DFT results

Q: What does rVV10 give for HfSn2Se5Te in Cm?
A: The formation energy is -0.54 eV atom⁻¹.